First-principles data

DFT (r2SCAN) run on CaScIn [P63/mmc] finished: B0 = 48 GPa
r2SCAN+rVV10 run on As4Te3 [R-3m] finished: B0 = 44 GPa
r2SCAN+rVV10 run on Cd2Sn2As3P [C2] finished: B0 = 60 GPa
r2SCAN+U run on FeTe6O13 [R-3] finished: B0 = 46 GPa
DFT (r2SCAN) run on PtTi3N2 [P63/mmc] finished: B0 = 246 GPa
DFT (r2SCAN) run on tetragonal tungsten bronze Ba3Nb5O15 finished: B0 = 171 GPa
r2SCAN+rVV10 run on Na4Sn2Bi5 [P2/m] finished: B0 = 37 GPa
DFT (r2SCAN) run on DyNi4Si [Cmmm] finished: B0 = 172 GPa
DFT (r2SCAN) run on Sc2SbP [P6_3/mmc] finished: B0 = 85 GPa
r2SCAN+rVV10 run on Li3Cd2In3 [R3m] finished: B0 = 43 GPa
DFT (r2SCAN) run on MnFeGa [P6_3/mmc] finished: B0 = 147 GPa
DFT (r2SCAN) run on Y7In3N2 [Cmmm] finished: B0 = 77 GPa
r2SCAN+rVV10 run on La2O2Te [I4/mmm] finished: B0 = 75 GPa
DFT (r2SCAN) run on Ba2Pb3O8 [C2/m] finished: B0 = 87 GPa
DFT (r2SCAN) run on Sc4CoNi2 [R-3m] finished: B0 = 89 GPa
DFT (r2SCAN) run on FePd5 [Cmmm] finished: B0 = 185 GPa
r2SCAN+rVV10 run on MgCd4Te5 [I-4] finished: B0 = 42 GPa
DFT (r2SCAN) run on LiSn4Se8 [F-43m] finished: B0 = 40 GPa
DFT (r2SCAN) run on Sc2TiPt3 [Immm] finished: B0 = 156 GPa
r2SCAN+U run on Lu3CuO6 [P-1] finished: B0 = 167 GPa
DFT (r2SCAN) run on Cu3PSe2S2 [C2] finished: B0 = 80 GPa
r2SCAN+rVV10 run on Sr2Pt3ZnSi4 [P-4m2] finished: B0 = 121 GPa
DFT (r2SCAN) run on BaMg4Si3 [P4/mmm] finished: B0 = 55 GPa
DFT (r2SCAN) run on MgV4W5 [P4/mmm] finished: B0 = 195 GPa